Calculated properties

crystal, symmetry, theory, remark, E_form [eV per atom]
In3Ag2Co2Sb3, P3m1, DFT-PBEsol, -, 0.00
niobium monoselenide, "P-6m2, hexagonal", DFT-r2SCAN, -, -0.68
C18H4Cl4N4S4, "P-1, triclinic", GAM, doubtful: it includes the strain energy of another functional's geometry, -0.01
Ca2 Mg1 O3, "Immm, orthorhombic", RPA@r2SCAN, -, -3.08
Ir2 Ti2 Zn1, "P4/mbm, tetragonal", DFT-PBEsol, -, -0.59
Co2 Mg2 Pb1, "P4/mbm, tetragonal", SevenNet-l3i5 (machine-learned potential), doubtful: it relaxed to a cell whose proportions differ from the given one's by over 8%, 0.14
Al1 Sn1 V6, "P3, trigonal", DFT-HSE06, doubtful: it includes the strain energy of another functional's geometry, -0.18
Al1 Ga1 Zn2, "Pmma, orthorhombic", optB88-vdW, doubtful: it includes the strain energy of another functional's geometry, 0.07
Rh1 Zr8, "I4/mmm, tetragonal", DFT-HSE06, -, -0.09
Al2 Au2 C3, "R3m, rhombohedral", DFT (LDA), -, 0.89
Hf5 W1 Zn2, "I4/mmm, tetragonal", DFT-PBEsol, doubtful: it relaxed to a cell whose proportions differ from the given one's by over 8%, -0.04
C4H7BrINS2, Cc, DFT (LDA), doubtful: it includes the strain energy of another functional's geometry, -0.23